Simulation summary

DFT-HSE06 run on CuZrSn [P63mc] finished: density of states within about 0.2 eV of the Fermi energy = 0.334 states/eV per atom
DFT-HSE06 run on PdPt₇ [Fm-3m, cubic] (remark: doubtful) finished: density of states within about 0.2 eV of the Fermi energy = 1.208 states/eV per atom